{"compound": "Ta3Ga", "space_group": "Pm-3n", "method": "r2SCAN meta-GGA", "volume [Å³/atom]": 17.2}